Computed values

Task: estimate the detailed balance with unit sticking on rev-vdW-DF2 result for SiF3CH3 adsorbate on CoSi2(111), Si-terminated (remark: this method missed its lab check on binding energies).
Answer: log10 of the thermal desorption rate constant k_des in s⁻¹ at 200 °C 13.0, log10 of the thermal desorption rate constant k_des in s⁻¹ at 300 °C 13.3 and log10 of the thermal desorption rate constant k_des in s⁻¹ at 400 °C 13.5

Q: What does detailed balance with unit sticking on rev-vdW-DF2 give for O3 adsorbed on Cu(111) (remark: this method missed its lab check on binding energies; some starts fell apart, so it may be short-lived)?
A: The log10 of the thermal desorption rate constant k_des in s⁻¹ at 200 °C is -8.5, the log10 of the thermal desorption rate constant k_des in s⁻¹ at 300 °C is -4.1 and the log10 of the thermal desorption rate constant k_des in s⁻¹ at 400 °C is -1.1.

Q: What does detailed balance with unit sticking on rev-vdW-DF2 give for NO adsorbed on CoAl(110) exposing both Al and Co atoms (remark: this method missed its lab check on binding energies)?
A: The log10 of the thermal desorption rate constant k_des in s⁻¹ at 200 °C is -11.8, the log10 of the thermal desorption rate constant k_des in s⁻¹ at 300 °C is -6.9 and the log10 of the thermal desorption rate constant k_des in s⁻¹ at 400 °C is -3.4.

Task: estimate the detailed balance with unit sticking on r2SCAN+rVV10//rev-vdW-DF2 result for AlH(N(CH3)2)2 adsorbed on Al-terminated γ-TiAl(110) (remark: the same calculation in rev-vdW-DF2 missed its lab check on binding energies; the slab's lower magnetic state isn't used).
Answer: log10 of the thermal desorption rate constant k_des in s⁻¹ at 200 °C -13.0, log10 of the thermal desorption rate constant k_des in s⁻¹ at 300 °C -7.3 and log10 of the thermal desorption rate constant k_des in s⁻¹ at 400 °C -3.3

Task: estimate the detailed balance with unit sticking on rev-vdW-DF2 result for CH3NH2 adsorbed on RhAl(110) exposing both Al and Rh atoms (remark: this method missed its lab check on binding energies).
Answer: log10 of the thermal desorption rate constant k_des in s⁻¹ at 200 °C 6.0, log10 of the thermal desorption rate constant k_des in s⁻¹ at 300 °C 7.8 and log10 of the thermal desorption rate constant k_des in s⁻¹ at 400 °C 9.0

Q: What does detailed balance with unit sticking on r2SCAN+rVV10//rev-vdW-DF2 give for the Al(CH3)3/Mo(321) adsorption system (remark: the same calculation in rev-vdW-DF2 missed its lab check on binding energies; some starts fell apart, so it may be short-lived)?
A: The log10 of the thermal desorption rate constant k_des in s⁻¹ at 200 °C is -11.7, the log10 of the thermal desorption rate constant k_des in s⁻¹ at 300 °C is -6.5 and the log10 of the thermal desorption rate constant k_des in s⁻¹ at 400 °C is -2.9.

Q: What does detailed balance with unit sticking on optB88-vdW//rev-vdW-DF2 give for H2O adsorbate on RuAl(100), Al-terminated (remark: the same calculation in rev-vdW-DF2 missed its lab check on binding energies)?
A: The log10 of the thermal desorption rate constant k_des in s⁻¹ at 200 °C is 9.6, the log10 of the thermal desorption rate constant k_des in s⁻¹ at 300 °C is 10.5 and the log10 of the thermal desorption rate constant k_des in s⁻¹ at 400 °C is 11.1.

Task: estimate the detailed balance with unit sticking on rev-vdW-DF2 result for SiBr3N(CH3)2 adsorbed on Si-terminated hexagonal MoSi2(10-11) (remark: this method missed its lab check on binding energies).
Answer: log10 of the thermal desorption rate constant k_des in s⁻¹ at 200 °C 11.0, log10 of the thermal desorption rate constant k_des in s⁻¹ at 300 °C 12.2 and log10 of the thermal desorption rate constant k_des in s⁻¹ at 400 °C 13.0

Q: What does detailed balance with unit sticking on rev-vdW-DF2 give for the SiF2/Ru(0001) adsorption system (remark: this method missed its lab check on binding energies)?
A: The log10 of the thermal desorption rate constant k_des in s⁻¹ at 200 °C is -11.9, the log10 of the thermal desorption rate constant k_des in s⁻¹ at 300 °C is -6.9 and the log10 of the thermal desorption rate constant k_des in s⁻¹ at 400 °C is -3.5.

Task: estimate the detailed balance with unit sticking on rev-vdW-DF2 result for Hacac/Ir(211) (Hacac: acetylacetone (enol)) (remark: this method missed its lab check on binding energies).
Answer: log10 of the thermal desorption rate constant k_des in s⁻¹ at 200 °C -4.8, log10 of the thermal desorption rate constant k_des in s⁻¹ at 300 °C -0.7 and log10 of the thermal desorption rate constant k_des in s⁻¹ at 400 °C 2.2

Task: estimate the detailed balance with unit sticking on optB88-vdW//rev-vdW-DF2 result for SiBr2I2 adsorbed on Si-terminated TaSi2(10-12) (remark: the same calculation in rev-vdW-DF2 missed its lab check on binding energies).
Answer: log10 of the thermal desorption rate constant k_des in s⁻¹ at 200 °C 10.3, log10 of the thermal desorption rate constant k_des in s⁻¹ at 300 °C 11.5 and log10 of the thermal desorption rate constant k_des in s⁻¹ at 400 °C 12.3

Task: estimate the detailed balance with unit sticking on optB88-vdW//rev-vdW-DF2 result for the H2O/W(110) adsorption system (remark: the same calculation in rev-vdW-DF2 missed its lab check on binding energies).
Answer: log10 of the thermal desorption rate constant k_des in s⁻¹ at 200 °C 8.2, log10 of the thermal desorption rate constant k_des in s⁻¹ at 300 °C 9.4 and log10 of the thermal desorption rate constant k_des in s⁻¹ at 400 °C 10.1

Q: What does detailed balance with unit sticking on optB88-vdW//rev-vdW-DF2 give for CH3NCH2 adsorbed on IrAl(110) exposing both Al and Ir atoms (remark: the same calculation in rev-vdW-DF2 missed its lab check on binding energies)?
A: The log10 of the thermal desorption rate constant k_des in s⁻¹ at 200 °C is 1.9, the log10 of the thermal desorption rate constant k_des in s⁻¹ at 300 °C is 4.8 and the log10 of the thermal desorption rate constant k_des in s⁻¹ at 400 °C is 6.7.

Q: What does detailed balance with unit sticking on optB88-vdW//rev-vdW-DF2 give for NO adsorbed on NiSi(111) exposing both Ni and Si atoms (remark: the same calculation in rev-vdW-DF2 missed its lab check on binding energies)?
A: The log10 of the thermal desorption rate constant k_des in s⁻¹ at 200 °C is -12.4, the log10 of the thermal desorption rate constant k_des in s⁻¹ at 300 °C is -7.2 and the log10 of the thermal desorption rate constant k_des in s⁻¹ at 400 °C is -3.6.

Task: estimate the detailed balance with unit sticking on RPBE//rev-vdW-DF2 result for an adsorbed Br atom on the Si-terminated HfSi(210) surface (b < c < a) (remark: the same calculation in rev-vdW-DF2 missed its lab check on binding energies).
Answer: log10 of the thermal desorption rate constant k_des in s⁻¹ at 200 °C -18.6, log10 of the thermal desorption rate constant k_des in s⁻¹ at 300 °C -12.9 and log10 of the thermal desorption rate constant k_des in s⁻¹ at 400 °C -9.0

Q: What does detailed balance with unit sticking on rev-vdW-DF2 give for H2O adsorbate on NbSi2(10-12), Si-terminated (remark: this method missed its lab check on binding energies)?
A: The log10 of the thermal desorption rate constant k_des in s⁻¹ at 200 °C is 10.6, the log10 of the thermal desorption rate constant k_des in s⁻¹ at 300 °C is 11.3 and the log10 of the thermal desorption rate constant k_des in s⁻¹ at 400 °C is 11.7.

Q: What does detailed balance with unit sticking on r2SCAN+rVV10//rev-vdW-DF2 give for Ni(iPr-amd)2 adsorbed on Al/Ni-terminated NiAl(110) (iPr-amd: N,N'-diisopropylacetamidinate) (remark: the same calculation in rev-vdW-DF2 missed its lab check on binding energies)?
A: The log10 of the thermal desorption rate constant k_des in s⁻¹ at 200 °C is -1.9, the log10 of the thermal desorption rate constant k_des in s⁻¹ at 300 °C is 2.2 and the log10 of the thermal desorption rate constant k_des in s⁻¹ at 400 °C is 5.0.

Q: What does detailed balance with unit sticking on rev-vdW-DF2 give for NiCp(NO) adsorbed on Ni(111) (remark: this method missed its lab check on binding energies)?
A: The log10 of the thermal desorption rate constant k_des in s⁻¹ at 200 °C is -5.4, the log10 of the thermal desorption rate constant k_des in s⁻¹ at 300 °C is -1.5 and the log10 of the thermal desorption rate constant k_des in s⁻¹ at 400 °C is 1.2.

Task: estimate the detailed balance with unit sticking on RPBE//rev-vdW-DF2 result for MoBr4 adsorbed on Mo/N-terminated β-Mo2N(001) (remark: the same calculation in rev-vdW-DF2 missed its lab check on binding energies).
Answer: log10 of the thermal desorption rate constant k_des in s⁻¹ at 200 °C -22.3, log10 of the thermal desorption rate constant k_des in s⁻¹ at 300 °C -15.2 and log10 of the thermal desorption rate constant k_des in s⁻¹ at 400 °C -10.2

Q: What does detailed balance with unit sticking on optB88-vdW//rev-vdW-DF2 give for HiPr-amd adsorbed on Al-terminated θ-CuAl2(001) (HiPr-amd: N,N'-diisopropylacetamidine) (remark: the same calculation in rev-vdW-DF2 missed its lab check on binding energies)?
A: The log10 of the thermal desorption rate constant k_des in s⁻¹ at 200 °C is 0.0, the log10 of the thermal desorption rate constant k_des in s⁻¹ at 300 °C is 3.6 and the log10 of the thermal desorption rate constant k_des in s⁻¹ at 400 °C is 6.1.

Task: estimate the detailed balance with unit sticking on optB88-vdW//rev-vdW-DF2 result for Al(MeCp) adsorbed on Al/Sc-terminated Al3Sc(111) (remark: the same calculation in rev-vdW-DF2 missed its lab check on binding energies).
Answer: log10 of the thermal desorption rate constant k_des in s⁻¹ at 200 °C -1.7, log10 of the thermal desorption rate constant k_des in s⁻¹ at 300 °C 1.4 and log10 of the thermal desorption rate constant k_des in s⁻¹ at 400 °C 3.6

Q: What does detailed balance with unit sticking on rev-vdW-DF2 give for atomic Cl adsorbed on Si-terminated Mo3Si(110) (remark: this method missed its lab check on binding energies)?
A: The log10 of the thermal desorption rate constant k_des in s⁻¹ at 200 °C is -21.0, the log10 of the thermal desorption rate constant k_des in s⁻¹ at 300 °C is -14.9 and the log10 of the thermal desorption rate constant k_des in s⁻¹ at 400 °C is -10.6.

Q: What does detailed balance with unit sticking on r2SCAN+rVV10//rev-vdW-DF2 give for SiI4 adsorbed on Si-terminated C54-TiSi2(111) (remark: the same calculation in rev-vdW-DF2 missed its lab check on binding energies)?
A: The log10 of the thermal desorption rate constant k_des in s⁻¹ at 200 °C is 9.8, the log10 of the thermal desorption rate constant k_des in s⁻¹ at 300 °C is 11.0 and the log10 of the thermal desorption rate constant k_des in s⁻¹ at 400 °C is 11.8.

Task: estimate the detailed balance with unit sticking on rev-vdW-DF2 result for HF adsorbed on CoSi(100) exposing both Co and Si atoms (remark: this method missed its lab check on binding energies).
Answer: log10 of the thermal desorption rate constant k_des in s⁻¹ at 200 °C 11.6, log10 of the thermal desorption rate constant k_des in s⁻¹ at 300 °C 12.0 and log10 of the thermal desorption rate constant k_des in s⁻¹ at 400 °C 12.2

Task: estimate the detailed balance with unit sticking on optB88-vdW//rev-vdW-DF2 result for Ti(C6H6)2(ads) on TiSi(210) (Si-term., b < c < a) (remark: the same calculation in rev-vdW-DF2 missed its lab check on binding energies).
Answer: log10 of the thermal desorption rate constant k_des in s⁻¹ at 200 °C 5.5, log10 of the thermal desorption rate constant k_des in s⁻¹ at 300 °C 7.4 and log10 of the thermal desorption rate constant k_des in s⁻¹ at 400 °C 8.7

Task: estimate the detailed balance with unit sticking on r2SCAN+rVV10//rev-vdW-DF2 result for AlCl3 adsorbate on Al3Ta(110), Al-terminated (remark: the same calculation in rev-vdW-DF2 missed its lab check on binding energies).
Answer: log10 of the thermal desorption rate constant k_des in s⁻¹ at 200 °C -8.6, log10 of the thermal desorption rate constant k_des in s⁻¹ at 300 °C -4.3 and log10 of the thermal desorption rate constant k_des in s⁻¹ at 400 °C -1.3

Q: What does detailed balance with unit sticking on r2SCAN+rVV10//rev-vdW-DF2 give for H2O* on Si-terminated PtSi(011) (setting with b < a < c) (remark: the same calculation in rev-vdW-DF2 missed its lab check on binding energies)?
A: The log10 of the thermal desorption rate constant k_des in s⁻¹ at 200 °C is 8.5, the log10 of the thermal desorption rate constant k_des in s⁻¹ at 300 °C is 9.7 and the log10 of the thermal desorption rate constant k_des in s⁻¹ at 400 °C is 10.4.

Task: estimate the detailed balance with unit sticking on rev-vdW-DF2 result for O2 adsorbed on Rh(111) (remark: this method missed its lab check on binding energies; some starts fell apart, so it may be short-lived).
Answer: log10 of the thermal desorption rate constant k_des in s⁻¹ at 200 °C -1.0, log10 of the thermal desorption rate constant k_des in s⁻¹ at 300 °C 2.1 and log10 of the thermal desorption rate constant k_des in s⁻¹ at 400 °C 4.2

Q: What does detailed balance with unit sticking on optB88-vdW//rev-vdW-DF2 give for Ni(CO)4 adsorbate on NiSi2(111), Si-terminated (remark: the same calculation in rev-vdW-DF2 missed its lab check on binding energies)?
A: The log10 of the thermal desorption rate constant k_des in s⁻¹ at 200 °C is 11.4, the log10 of the thermal desorption rate constant k_des in s⁻¹ at 300 °C is 12.1 and the log10 of the thermal desorption rate constant k_des in s⁻¹ at 400 °C is 12.6.

Q: What does detailed balance with unit sticking on rev-vdW-DF2 give for surface-bound Si2H6 on silicon-terminated tetragonal WSi2(112) (remark: this method missed its lab check on binding energies)?
A: The log10 of the thermal desorption rate constant k_des in s⁻¹ at 200 °C is 11.4, the log10 of the thermal desorption rate constant k_des in s⁻¹ at 300 °C is 12.0 and the log10 of the thermal desorption rate constant k_des in s⁻¹ at 400 °C is 12.3.

Task: estimate the detailed balance with unit sticking on RPBE//rev-vdW-DF2 result for MoO2Cl adsorbate on Mo5Si3(110), Si-terminated (remark: the same calculation in rev-vdW-DF2 missed its lab check on binding energies).
Answer: log10 of the thermal desorption rate constant k_des in s⁻¹ at 200 °C -5.9, log10 of the thermal desorption rate constant k_des in s⁻¹ at 300 °C -1.5 and log10 of the thermal desorption rate constant k_des in s⁻¹ at 400 °C 1.6